Calculated properties

Q: What does r²SCAN give for AgTa3O8 in Ibam?
A: The effective mass of electrons is 1.10 m0.

Task: estimate the r²SCAN result for CaYPd₄Ga₂ in P6̄m2, hexagonal.
Answer: wavelength at the reflectance minimum 400 nm and dip reflectivity R_dip 37 %

Task: estimate the r²SCAN result for MgAg3Zn3 in P63/m.
Answer: g(EF) 0.26 per eV per atom

Q: What does r²SCAN give for SrCaMgGa in F-43m?
A: The ε′(633 nm) is -6.9 and the ε″(633 nm) is 19.

Task: estimate the r2SCAN shifted to the HSE06 gap result for CaTe₂O₅ in Pbcn, orthorhombic.
Answer: direct absorption onset at α = 1 μm⁻¹ 4.11 eV, computed absorption onset relative to the band gap 0.21 eV, direct absorption onset at α = 10 μm⁻¹ 4.55 eV, α_direct at λ = 589 nm 0.00 per μm and ideal solar conversion efficiency of a 0.5 micron thick PV cell without phonon-assisted absorption 0.0 %

Q: What does r²SCAN give for TiTa₃Nb₄ in P4/mmm, tetragonal?
A: The bulk modulus B is 169 GPa.

Q: What does r²SCAN give for elpasolite Cs₂KLuF₆?
A: The effective mass of electrons is 0.48 m0.

Task: estimate the r²SCAN result for α-Bi₂B₈O₁₅.
Answer: E above hull 10 meV/atom, E_coh per atom 6.21 eV per atom, ρ_calc 4.10 g/cc and energy of formation including the spin-orbit interaction -2.305 eV per atom

Q: What does r2SCAN+rVV10 give for Y₅Te₇ in C2/m, monoclinic?
A: The free-carrier plasma frequency is 1.86 eV, the Fermi velocity vF (rms) is 4.32 ×10⁵ m/s, the bulk resistivity × electron mean free path is 71.3 ×10⁻¹⁶ Ω m², the ωp,min is 0.85 eV, the largest principal plasma frequency is 2.79 eV and the ρλ along the most favorable axis is 33.6 ×10⁻¹⁶ Ω m².

Q: What does r2SCAN + spin-orbit coupling give for Tl3ZrF7 in R3m?
A: The r2SCAN Eg w/ SOC is 3.56 eV.

Task: estimate the r²SCAN result for Zr₄Rh in I4/m, tetragonal.
Answer: computed VBM–CBM gap 0.0 eV

Q: What does r²SCAN give for SrCa₂LaIn₄ in R3̄m, rhombohedral?
A: The unscreened intraband plasma energy is 4.34 eV, the minimum principal-axis bare plasma energy ħω_p,min is 4.26 eV, the lowest plasmon frequency is 10.35 eV, the negative of the ratio of the real to the imaginary part of the permittivity at 633 nm is 0.29, the solar absorptivity of the opaque material is 37 % and the T_lum (film thickness 10 nm) is 25 %.

Q: What does r²SCAN give for ScZrPd₂ in P4/mmm, tetragonal?
A: The average Bader volume of Sc is 10.6 Å3, the average Bader volume of Zr is 15.2 Å3 and the average Bader volume of Pd is 23.5 Å3.

Q: What does r²SCAN give for Ta3Mo2Ir in P4/mmm?
A: The reflectance (λ = 450 nm) is 59 %, the reflectance (λ = 550 nm) is 63 %, the reflectance (λ = 633 nm) is 64 % and the reflectance (λ = 650 nm) is 65 %.

Q: What does r²SCAN give for Zr5Pb3 in P63/mcm?
A: The interband imaginary permittivity ε″ at 3 eV is 12 and the interband imaginary permittivity ε″ at 5 eV is 12.

Task: estimate the r²SCAN result for Sr₂Au₃ZnAl₄ in P4̄m2, tetragonal.
Answer: shear elastic modulus 30.1 GPa, E 80.0 GPa, Poisson ratio 0.33, ρ_calc 7.41 g/cc, bulk modulus 77.9 GPa and universal anisotropy index A^U 0.27

Task: estimate the r²SCAN result for BaAu₄In₂Al in R3̄m, rhombohedral.
Answer: magnitude of the In quadrupole coupling constant 101 MHz, highest In NQR frequency 16.8 MHz, electric field gradient Vzz at Al 0.49 ×10²¹ V/m², EFG asymmetry (Al) 0.00, magnitude of the Al quadrupole coupling constant 1.74 MHz and highest Al NQR frequency 0.522 MHz

Q: What does r2SCAN+rVV10 give for SrAg₃Se₃ in R3̄, rhombohedral?
A: The formation energy per atom is -0.7 eV per atom.

Q: What does r²SCAN give for ZrNiZn₁₁ in C2/m, monoclinic?
A: The bulk resistivity times mean free path along the axis where the product is largest is 18.9 ×10⁻¹⁶ Ω m².

Task: estimate the r²SCAN result for SrMg₂MoN₄ in Pmn2₁, orthorhombic.
Answer: elastic stiffness constant C11 189 GPa, elastic stiffness constant C12 109 GPa, elastic stiffness constant C13 91.8 GPa, elastic stiffness constant C22 126 GPa, elastic stiffness constant C23 53.0 GPa and elastic stiffness constant C33 175 GPa

Task: estimate the HSE result for CsAu2PS4 in I222.
Answer: computed VBM–CBM gap 2.6 eV

Task: estimate the r²SCAN result for InCr5S8 in P1.
Answer: VBM-referenced center of mass of the occupied S 3p partial DOS -2.97 eV

Q: What does r²SCAN give for V₅Fe₄Ru in P4/mmm, tetragonal?
A: The interband imaginary permittivity ε″ at 3 eV is 26 and the interband imaginary permittivity ε″ at 5 eV is 9.7.

Task: estimate the r²SCAN result for Ca₂Cu₄SnAs₃ in P4̄m2, tetragonal.
Answer: avg. Bader charge (Ca) 1.44 e, avg. Bader charge (Cu) -0.05 e, avg. Bader charge (Sn) 0.08 e and avg. Bader charge (As) -0.92 e